Calculated properties

When a (100) slab of Pt-Pd compound Pt4Pd3 (Immm, #71) (4.1 Å thick layer) is calculated with r²SCAN, the DOS within ~0.2 eV of EF is 2.389 states/eV per atom. When a (110) slab of Co-Cu-Al compound Co2CuAl3 (P4/mmm, #123) (8.0 Å thick layer) is calculated with SOGGA (remark: doubtful: it includes the strain energy of another functional's geometry), the surface energy γ is 2.2 J m⁻². When a (010) slab of In3NAsSb (Cm, #8) (6.1 Å thick layer) is calculated with r²SCAN, the calculated Eg^dir is 0.906 eV. When Te_I (site 1 of 2) in rubidium potassium lead iodide (RbKPb2I6) (R3, #146) (on 1 of 18 sublattice sites) is calculated with HSE06, the energy of substitution is 2.0 eV. When Sb_Mn (next to 8 Mn) in Heusler-type Mn3Si (on 1 of 24 sublattice sites) is calculated with LDA (remark: doubtful), the energy of substitution is 2.3 eV. We ran HSE06 on neutral N_i in Au-Cu-In compound Au12CuIn3 (Amm2, #38) (32-atom supercell, elemental reference states) (remark: doubtful: it includes the strain energy of another functional's geometry) and found that its defect formation energy is 3.8 eV. We ran HSEsol on B_C in calcium carbide (CaC6) (P6_3/mmc, #194) (with 8.33% boron) and found that its DOS within ~0.4 eV of EF is 0.175 states/eV per atom. We ran MS0 on Mo_Fe in lithium lanthanum iron oxide (LiLa2FeO6) (R-3, #148) (on 1 of 4 sublattice sites) (remark: not the ground state; doubtful: it includes the strain energy of another functional's geometry) and found that its energy of substitution is -3.2 eV. We ran r²SCAN on neutral O_i in KH4MnO2Cl3 (P-1, #2) (44-atom simulation cell) and found that its total magnetic moment per cell is 20 Bohr magnetons and its maximum local spin moment is 4.412 Bohr magnetons. When Ta_Ti in Ti-Mo-Al compound TiMo2Al8 (Cm, #8) (on 1 of 5 sublattice sites) is calculated with r2SCAN+SOC (remark: doubtful: it includes the strain energy of another functional's geometry), the energy of substitution is 0.2 eV. We ran PBEsol on a (100) slab of Mn2BaPAs (I4mm, #107) (5.7 Å thick layer) and found that its calculated band gap is 0.0 eV. When a (111) slab of Ti-Ga compound Ti3Ga (Pm-3m, #221) (13.7 Å thick layer) is calculated with r²SCAN, the calculated band gap is 0.0 eV.